Formula, Space group, Functional, Result
PbGa2NpCl8, "P2/m, monoclinic", r2SCAN+rVV10, mean Bader atomic volume of lead 24.9 Å³; mean Bader atomic volume of gallium 24.1 Å³; mean Bader atomic volume of neptunium 18.5 Å³; mean Bader atomic volume of chlorine 33.1 Å³
TiV5Cr6, "Immm, orthorhombic", r²SCAN, mean Bader atomic volume of titanium 10.6 Å³; mean Bader atomic volume of vanadium 12.0 Å³; mean Bader atomic volume of chromium 14.7 Å³
Sn2O3, "C2/m, monoclinic", r2SCAN+rVV10, mean Bader atomic volume of tin 16.7 Å³; mean Bader atomic volume of oxygen 15.0 Å³
AcCdSi, "Imma, orthorhombic", r²SCAN, mean Bader atomic volume of actinium 27.7 Å³; mean Bader atomic volume of cadmium 27.9 Å³; mean Bader atomic volume of silicon 24.3 Å³
K8Bi2Po, "Immm, orthorhombic", r2SCAN+rVV10, mean Bader atomic volume of potassium 26.3 Å³; mean Bader atomic volume of bismuth 79.8 Å³; mean Bader atomic volume of polonium 78.8 Å³
(H3O)SbBr6·2H2O, "P21/c, monoclinic", r2SCAN+rVV10, mean Bader atomic volume of antimony 15.1 Å³; mean Bader atomic volume of oxygen 18.0 Å³; mean Bader atomic volume of hydrogen 2.0 Å³; mean Bader atomic volume of bromine 35.9 Å³
KLiBeH4, "P21/m, monoclinic", r²SCAN, mean Bader atomic volume of potassium 20.3 Å³; mean Bader atomic volume of lithium 3.8 Å³; mean Bader atomic volume of beryllium 2.1 Å³; mean Bader atomic volume of hydrogen 13.0 Å³
Ti3VSe8, "R-3m, rhombohedral", r2SCAN+rVV10, mean Bader atomic volume of titanium 9.4 Å³; mean Bader atomic volume of vanadium 9.9 Å³; mean Bader atomic volume of selenium 28.6 Å³
Hf3TaZn2, "P4/mmm, tetragonal", r²SCAN, mean Bader atomic volume of hafnium 16.6 Å³; mean Bader atomic volume of tantalum 23.3 Å³; mean Bader atomic volume of zinc 19.3 Å³
V4ZnGeN2, "P-6m2, hexagonal", r²SCAN, mean Bader atomic volume of vanadium 9.6 Å³; mean Bader atomic volume of zinc 17.7 Å³; mean Bader atomic volume of germanium 18.4 Å³; mean Bader atomic volume of nitrogen 9.8 Å³
Ba10N5IBr4, "R-3m, rhombohedral", r2SCAN+rVV10, mean Bader atomic volume of barium 27.7 Å³; mean Bader atomic volume of nitrogen 21.8 Å³; mean Bader atomic volume of iodine 45.5 Å³; mean Bader atomic volume of bromine 38.3 Å³
KMnVTe3, P21/m, r2SCAN+rVV10, mean Bader atomic volume of potassium 22.1 Å³; mean Bader atomic volume of manganese 14.9 Å³; mean Bader atomic volume of vanadium 12.7 Å³; mean Bader atomic volume of tellurium 42.2 Å³
IrPdAl2, "Fm-3m, cubic", r²SCAN, mean Bader atomic volume of iridium 26.3 Å³; mean Bader atomic volume of palladium 19.0 Å³; mean Bader atomic volume of aluminum 5.0 Å³
V2Ga, Pnma, r²SCAN, mean Bader atomic volume of vanadium 12.3 Å³; mean Bader atomic volume of gallium 17.4 Å³
Fe4Ni5, "I4/mmm, tetragonal", r²SCAN, mean Bader atomic volume of iron 10.9 Å³; mean Bader atomic volume of nickel 11.4 Å³
La2Ga2Sn, P4/mbm, r²SCAN, mean Bader atomic volume of lanthanum 24.7 Å³; mean Bader atomic volume of gallium 24.6 Å³; mean Bader atomic volume of tin 33.5 Å³
SrMg2ZnGa, "I4mm, tetragonal", r²SCAN, mean Bader atomic volume of strontium 21.2 Å³; mean Bader atomic volume of magnesium 9.8 Å³; mean Bader atomic volume of zinc 38.0 Å³; mean Bader atomic volume of gallium 41.5 Å³
Ca2Zn3Al6, "P-62m, hexagonal", r²SCAN, mean Bader atomic volume of calcium 14.6 Å³; mean Bader atomic volume of zinc 28.3 Å³; mean Bader atomic volume of aluminum 17.0 Å³
ZnRe2O8, "P-3m1, trigonal", r2SCAN+rVV10, mean Bader atomic volume of zinc 8.3 Å³; mean Bader atomic volume of rhenium 11.6 Å³; mean Bader atomic volume of oxygen 17.0 Å³
Rh2SnS3, "P-3m1, trigonal", r²SCAN, mean Bader atomic volume of rhodium 15.5 Å³; mean Bader atomic volume of tin 18.8 Å³; mean Bader atomic volume of sulfur 19.2 Å³
PdV3S6, "P-1, triclinic", r²SCAN, mean Bader atomic volume of palladium 15.0 Å³; mean Bader atomic volume of vanadium 9.1 Å³; mean Bader atomic volume of sulfur 21.8 Å³
Hf2Ni3Ag, "P4mm, tetragonal", r²SCAN, mean Bader atomic volume of hafnium 13.3 Å³; mean Bader atomic volume of nickel 14.9 Å³; mean Bader atomic volume of silver 18.9 Å³
K3HoBi2Se6, "C2/m, monoclinic", r2SCAN+rVV10, mean Bader atomic volume of potassium 21.4 Å³; mean Bader atomic volume of holmium 16.4 Å³; mean Bader atomic volume of bismuth 23.7 Å³; mean Bader atomic volume of selenium 37.4 Å³
SrOs2F11, I4/mcm, r²SCAN, mean Bader atomic volume of strontium 17.1 Å³; mean Bader atomic volume of osmium 11.1 Å³; mean Bader atomic volume of fluorine 14.7 Å³
Y3Ir4Ge13, "Pm-3n, cubic", r²SCAN, mean Bader atomic volume of yttrium 14.7 Å³; mean Bader atomic volume of iridium 20.9 Å³; mean Bader atomic volume of germanium 18.1 Å³
BaIrCuGa, "R3m, rhombohedral", r²SCAN, mean Bader atomic volume of barium 29.1 Å³; mean Bader atomic volume of iridium 27.1 Å³; mean Bader atomic volume of copper 17.4 Å³; mean Bader atomic volume of gallium 18.1 Å³
NbPtAl, "P63/mmc, hexagonal", r²SCAN, mean Bader atomic volume of niobium 14.3 Å³; mean Bader atomic volume of platinum 26.2 Å³; mean Bader atomic volume of aluminum 6.9 Å³
Zr2TiAuO, "P4/mmm, tetragonal", r²SCAN, mean Bader atomic volume of zirconium 14.8 Å³; mean Bader atomic volume of titanium 12.5 Å³; mean Bader atomic volume of gold 29.5 Å³; mean Bader atomic volume of oxygen 9.9 Å³
Fe2AlGe, "P4/mmm, tetragonal", r²SCAN, mean Bader atomic volume of iron 14.1 Å³; mean Bader atomic volume of aluminum 5.8 Å³; mean Bader atomic volume of germanium 14.9 Å³
KCaIrH6, F-43m, r²SCAN, mean Bader atomic volume of potassium 17.3 Å³; mean Bader atomic volume of calcium 14.7 Å³; mean Bader atomic volume of iridium 19.5 Å³; mean Bader atomic volume of hydrogen 9.1 Å³
NaCu2UBr8, "P-1, triclinic", r2SCAN+U, mean Bader atomic volume of sodium 9.8 Å³; mean Bader atomic volume of copper 14.6 Å³; mean Bader atomic volume of uranium 20.3 Å³; mean Bader atomic volume of bromine 39.4 Å³
V3SiB4, "Pmmm, orthorhombic", r²SCAN, mean Bader atomic volume of vanadium 8.5 Å³; mean Bader atomic volume of silicon 12.3 Å³; mean Bader atomic volume of boron 8.2 Å³